A surface O atom (bonded to Si, and to Al of the adsorbate; 1.5 Å below the adsorbate-free surface's top heavy atom) beside reacted AlCl3 (split into AlCl2 (on O) and CH3Cl (with CH3 from the slab, with no bond to the surface)) on α-cristobalite SiO2(101) with 4.9 OCH3 per nm² (coverage 0.61 per nm²) was studied in PBEsol ΔSCF on r²SCAN+rVV10 geometries (remark: its lab check passed, but had no case like this; other products may be lower), where its E$_{B}$(O 1s) (adsorbate-free surface E$_{vac}$ = 0, calibrated to one experimental line) equals 536.03 eV and its XPS chemical shift of O 1s from the substrate component equals -0.83 eV. A Ga atom (bonded to 4 O; 3.19 Å from the defect) at an O vacancy holding two H (charge +2; as one H on metal and a hydroxyl; the missing O was bonded to 2 In and 1 Ga; nearest metals Ga at 1.9 Å, In at 2.7 Å, Ga at 3.0 Å, Ga at 3.2 Å and In at 3.4 Å) in a-InGaO (In:Ga = 1:2) was studied in r2SCAN (remark: such values missed their lab check; a learned potential made the glass), where its nuclear quadrupole coupling constant C_Q of ⁷¹Ga equals 13.1 MHz and its asymmetry parameter η of the electric field gradient tensor equals 0.89.